First-principles data

* rutile hafnium dioxide: revPBE (remark: doubtful: it includes the strain energy of another functional's geometry) E_form -3.27 eV per atom [observed: HfO2 (monoclinic, P21/c): formation enthalpy -1144.7 kJ/mol (298 K)]
* WVN2 in P4/mmm, No. 123: LDA (remark: doubtful: it includes the strain energy of another functional's geometry) E_form -0.78 eV per atom
* CsMgBi in P4/nmm, No. 129: PBEsol E_form -0.52 eV per atom
* ZrTe2I2, sheet: LDA (remark: doubtful: it includes the strain energy of another functional's geometry) E_form -0.86 eV per atom
* PtOSe in P3m1: rev-vdW-DF2 E_form -0.38 eV per atom
* La2YTi3O9 in P4/mmm: MACE-MPA-0 (machine-learned potential) E_form -3.27 eV per atom
* Sc2SnO5 in Pnma, No. 62: PBE (remark: doubtful: it includes the strain energy of another functional's geometry) E_form -2.66 eV per atom
* LuScTe2 in R-3m, No. 166: PBEsol E_form -1.13 eV per atom
* defect stannite zinc indium selenide: MACE-MPA-0 (machine-learned potential) E_form -0.61 eV per atom
* RbLaOSe in Pmm2, No. 25: r2SCAN E_form -2.21 eV per atom
* In2AlNSb2 in C2/m: PET-MAD-S 1.6 (machine-learned potential) E_form 0.11 eV per atom
* Mg2PI in P3m1, No. 156: PBE+D3(BJ) E_form -0.68 eV per atom
* In3P2N in Cmc21: PBEsol E_form -0.09 eV per atom
* MoIr in R-3m, No. 166: PBE E_form -0.13 eV per atom
* ordered HfSe0.5S0.5 in Imm2, No. 44: LAK (remark: doubtful: it includes the strain energy of another functional's geometry) E_form -1.33 eV per atom
* In2GaAs3 in P3m1, No. 156: PET-OMAD-S (machine-learned potential) E_form -0.21 eV per atom
* Zr3Ni4Si6 in I4/mmm, No. 139: PBE E_form -0.73 eV per atom
* CdHg2Zn3Se6 in Cm: PBE+D3(BJ) (remark: doubtful: it includes the strain energy of another functional's geometry) E_form -0.46 eV per atom
* Cu2SnMoS6 in R3: RPBE (remark: doubtful: it includes the strain energy of another functional's geometry) E_form -0.21 eV per atom
* KCd4La in F-43m, No. 216: PBEsol E_form -0.12 eV per atom
* CoPt3Si8 in Pmmm, No. 47: PBE E_form -0.44 eV per atom
* ZnTe (zinc telluride) in P6_3mc, No. 186, initial space group P63mc, form 2: RPBE (remark: doubtful: it includes the strain energy of another functional's geometry) E_form -0.47 eV per atom [observed: ZnTe (F-43m): formation enthalpy -28.1 kcal/mol, or -0.609 eV/atom (298 K)]
* Ni3Sn2Bi2 in Cm: r2SCAN+rVV10 (remark: doubtful: it includes the strain energy of another functional's geometry) E_form -0.07 eV per atom
* Hf3W3Zn4 in Amm2, No. 38: PET-OMAD-S (machine-learned potential) E_form 0.11 eV per atom